We ran PBE on the (0 0 1) surface of rock-salt scandium antimonide (Fm-3m) (8.8 Å film) and found that its work function is 4.13 eV.